First-principles data

formula  space group  case  method  remark  E_form [eV]
NbNi4Al5  P4/mmm  neutral Nb vacancy, 40-atom cell, from the pure elements  MACE-MPA-0 (machine-learned potential)  -  1.93
titanium gallium carbide (Ti₃GaC)  No. 221  neutral V(Ga) defect, vs. pure elements, 40 atoms/cell  HSE06  doubtful: it includes the strain energy of another functional's geometry  4.05
ScGaAlN3  Cmc21  neutral Sc interstitial, 24-atom cell, from the pure elements  r2SCAN  -  4.53
AlInAg₂Pd₂Zr₂  No. 115  neutral V(Ag) defect, vs. pure elements, 32 atoms/cell  r²SCAN+SOC  doubtful: it includes the strain energy of another functional's geometry  0.16
Ti-Ta-Mo compound TiTa₃Mo₄  No. 123  neutral V(Ta) defect (site 2 of 3), vs. pure elements, 32 atoms/cell  PBEsol  -  4.53
Cu₂AgSbTe₄  No. 121  neutral V(Sb) defect, vs. pure elements, 40 atoms/cell  PBEsol  -  1.44
MgCu6Si2  P4/mmm  neutral Si vacancy, 36-atom cell, from the pure elements  r2SCAN  -  1.30
Pd₂BaPAs  No. 139  neutral V(As) defect, vs. pure elements, 30 atoms/cell  r2SCAN  -  2.04
Si₇Ge₄Sn₃  No. 8  neutral Sn(Si) defect (site 5 of 7), vs. pure elements, 42 atoms/cell  LDA  doubtful: it includes the strain energy of another functional's geometry  0.12
magnesium mercury zinc telluride (MgHgZn₄Te₆)  No. 8  neutral Hgᵢ defect, vs. pure elements, 36 atoms/cell  r²SCAN+SOC  doubtful: it includes the strain energy of another functional's geometry  1.34
Y-Au-Sn compound Y₂Au₂Sn  No. 136  neutral Auᵢ defect, vs. pure elements, 40 atoms/cell  PBEsol  -  0.31
BiBa₇Sb₂O₂  No. 139  neutral V(Ba) defect (site 2 of 3), vs. pure elements, 24 atoms/cell  HSE06  doubtful: it includes the strain energy of another functional's geometry  1.13
Sr-Zn-In compound Sr₆ZnIn  No. 12  neutral Hᵢ defect, vs. pure elements, 32 atoms/cell  HSE06  doubtful: it includes the strain energy of another functional's geometry  -0.68
Nb5MoC3N3  P3m1  neutral N vacancy (site 1 of 3), 48-atom cell, from the pure elements  PET-OMat-S (machine-learned potential)  -  1.94
Si₅Ge₃Sn₂  No. 8  neutral Si(Sn) defect (next to 2 Ge and 2 Si), vs. pure elements, 30 atoms/cell  PBEsol  -  -0.13
Ge₇Si₃  No. 8  neutral V(Ge) defect (site 2 of 7), silicon-rich, 30 atoms/cell  SCAN  doubtful: it includes the strain energy of another functional's geometry  3.34
SnHf₂S₃Se₃  No. 156  neutral V(S) defect (site 2 of 3), vs. pure elements, 63 atoms/cell  optB88-vdW  doubtful: it includes the strain energy of another functional's geometry  1.63
Ta-Rh-Co-Zn compound TaRhCoZn  No. 119  neutral Zn(Rh) defect, vs. pure elements, 32 atoms/cell  r²SCAN+rVV10  -  1.94
hafnium vanadium antimonide (Hf₆VSb₂)  No. 157  neutral vanadium on the Sb site, vs. pure elements, 27 atoms/cell  r²SCAN+rVV10  -  3.08
Ti-Nb-Al compound TiNb₂Al₉  No. 69  neutral V(Nb) defect, vs. pure elements, 36 atoms/cell  MACE-MPA-0 (machine-learned potential)  -  2.70
TiWAl6  C2/m  neutral Ti-on-Al antisite (next to 8 Al, 1 Ti and 3 W), 24-atom cell, from the pure elements  rev-vdW-DF2  doubtful: it includes the strain energy of another functional's geometry  0.84
Ni-Cu-Ga compound Ni₅Cu₂Ga  No. 139  neutral V(Ga) defect, vs. pure elements, 32 atoms/cell  PET-OMat-S (machine-learned potential)  -  2.96
Ga₂MgSe₂Te₂  No. 1  neutral V(Ga) defect (site 1 of 2), vs. pure elements, 35 atoms/cell  PET-OMat-S+D3(BJ) (machine-learned potential)  -  2.74
Ge2SbSe3  P-1  neutral Se vacancy (next to 3 Ge), 36-atom cell, from the pure elements  r2SCAN  doubtful: it includes the strain energy of another functional's geometry  1.51